First-principles data

## tetragonal KTcP (#129)
HSE06 results
computed energy band gap: 0.0 eV

## K3Co(CN)6 (P21/c)
HSE06 results
computed energy band gap: 6.9 eV

## monoclinic RbCdBr2F (#11)
HSE06 results
computed energy band gap: 4.2 eV

## trigonal Hg3ZrSe2Cl6 (#164)
HSE06 results
computed energy band gap: 3.9 eV

## cubic MoFe4Pt (#216)
HSE06 results
computed energy band gap: 0.0 eV

## beta-manganese tetraborate
r²SCAN+U results
computed energy band gap: 5.4 eV

## rhombohedral Au4GeP10 (#160)
r2SCAN results
computed energy band gap: 0.0 eV

## RhAl2 (Fd-3m)
r2SCAN results
computed energy band gap: 0.0 eV

## orthorhombic La2NI2F (#72)
HSE06 results
computed energy band gap: 3.7 eV

## rhombohedral Pr2ZnGeO6 (#148)
HSE06 results
remark: 4f levels left out
computed energy band gap: 5.3 eV

## orthorhombic Al(SH)S (#36)
r²SCAN+rVV10 results
computed energy band gap: 2.3 eV

## rhombohedral Y2Rh2Cu15 (#166)
r2SCAN results
computed energy band gap: 0.0 eV